According to vdW-DF, Ag5CoSn2 [No. 25] has an energy of formation of 0.2 eV/atom.